1. layered hexagonal (held flat) GaN with Be on 16.7% of the cation sites and Ge on 16.7% of the cation sites, stress-free, one quasi-random Ga32Be8Ge8N48 cell: r2SCAN+rVV10 effective CN of N 3.2, average bond length of N 1.862 Å
2. (Be, Ge) co-doped layered hexagonal AlN with 25% Be and 25% Ge on the cation sites, layers held flat, fully relaxed Al24Be12Ge12N48 supercell, one special quasi-random structure: r2SCAN+rVV10 effective CN of N 3.7, average bond length of N 1.858 Å
3. (Zn, Sn) co-doped layered hexagonal GaN with 25% Zn and 25% Sn on the cation sites, layers held flat, fully relaxed Ga24Zn12Sn12N48 supercell, one special quasi-random structure: r2SCAN+rVV10 effective CN of N 3.6, average bond length of N 2.001 Å
4. Ca/Nb co-doped rocksalt GaN with 33.3% Ca and 16.7% Nb on the cation sites, fully relaxed Ga24Ca16Nb8N48 supercell, one special quasi-random structure: r2SCAN+rVV10 effective CN of N 3.8, average bond length of N 2.093 Å
5. Li/Ta co-doped rocksalt AlN with 4.17% Li and 4.17% Ta on the cation sites, fully relaxed Al44Li2Ta2N48 supercell, one special quasi-random structure: r2SCAN+rVV10 effective CN of N 5.9, average bond length of N 2.026 Å
6. Zn/W co-doped rocksalt GaN with 25% Zn and 8.33% W on the cation sites, fully relaxed Ga32Zn12W4N48 supercell, one special quasi-random structure: r2SCAN+rVV10 effective CN of N 5.6, average bond length of N 2.108 Å
7. Be+Hf co-substituted AlN in the zinc blende structure (cation site fractions: Be 8.33%, Hf 8.33%), fully relaxed Al40Be4Hf4N48 supercell, one special quasi-random structure: r2SCAN+rVV10 effective CN of N 4.0, average bond length of N 1.897 Å
8. Be/Ge co-doped rocksalt GaN with 8.33% Be and 8.33% Ge on the cation sites, fully relaxed Ga40Be4Ge4N48 supercell, one special quasi-random structure: r2SCAN+rVV10 effective CN of N 5.3, average bond length of N 2.053 Å
9. non-polar orthorhombic (Pbcn) Hf0.5Zr0.5O2 with N on 1.56% of the anion sites and F on 1.56% of the anion sites, fully relaxed Hf16Zr16O62NF supercell, one special quasi-random structure: r2SCAN+rVV10 effective CN of N 3.0, average bond length of N 2.046 Å, effective CN of F 2.9, average bond length of F 2.255 Å
10. Mg/Mo co-doped rocksalt AlN with 37.5% Mg and 12.5% Mo on the cation sites, fully relaxed Al24Mg18Mo6N48 supercell, one special quasi-random structure: r2SCAN+rVV10 effective CN of N 5.5, average bond length of N 2.068 Å
11. layered hexagonal (held flat) AlN with Mg on 25% of the cation sites and V on 12.5% of the cation sites, stress-free, one quasi-random Al30Mg12V6N48 cell: r2SCAN+rVV10 effective CN of N 4.5, average bond length of N 1.964 Å
12. (Ca, Hf) co-doped layered hexagonal GaN with 16.7% Ca and 16.7% Hf on the cation sites, layers held flat, pinned to the wurtzite polymorph's (0001) surface mesh, biaxial in-plane strain of +2%, cation disorder from a single Ga32Ca8Hf8N48 SQS: r2SCAN+rVV10 effective CN of N 3.3, average bond length of N 1.977 Å